Calculated properties

Task: estimate the r2SCAN result for the (131) NiFe2 surface (Cmcm, orthorhombic).
Answer: vacuum work function 4.76 eV

Q: What does r2SCAN give for helium at an interstitial site (He_i) in Ru3NiAs6P2 (P2/m, monoclinic)?
A: The net spin moment change of the simulation cell after inserting one helium atom is 0.00 Bohr magnetons.

Q: What does HSE06 give for Mg2Li3SbO6 (C2/m, monoclinic)?
A: The calculated minimum vertical gap between the valence and conduction bands is 5.86 eV and the bandgap calculated with spin–orbit coupling (SOC) is 5.75 eV.

Q: What does r2SCAN give for BeZnSi2N4 (Pc, monoclinic) (spin polarization neglected)?
A: The mean atomic volume is 9.3 Å3/atom.

Q: What does r²SCAN+rVV10 give for ordered InAs0.25P0.75 (I-42m, tetragonal)?
A: The mean atomic volume is 26.1 Å3/atom.

Task: estimate the r²SCAN+rVV10 result for the (210) ordered ZnSn0.5Si0.5N2 surface (Pc, monoclinic) (remark: may be polar).
Answer: E_surf 2.08 J/m^2

Q: What does r2SCAN give for Sc36Ru24Zn12C (Fmm2) (no spin)?
A: The calculated bandgap energy is 0.00 eV.

Task: estimate the r2SCAN result for Pd2NdAs2 (I4/mmm, tetragonal) (remark: 4f levels left out).
Answer: calculated bandgap energy 0.00 eV